Compound, Case, Functional, Remark, Effective coordination number of tantalum, Average bond distance of Ta to its bonded neighbors [Å], Effective coordination number of hafnium, Average bond distance of Hf to its bonded neighbors [Å], Effective coordination number of zirconium, Average bond distance of Zr to its bonded neighbors [Å]
P42/nmc-phase Hf₀.₅Zr₀.₅O₂ whose cation sites are 12.5% Ta and whose anion sites are 6.25% N, "fully relaxed, single Hf₁₄Zr₁₄Ta₄O₆₀N₄ SQS", r2SCAN+rVV10, "the tetragonal cell is distorted, and is tetragonal only on average; the atoms moved further after the cell was relaxed, which leaves some stress", 5.3, 2.005, 6.5, 2.135, 6.6, 2.149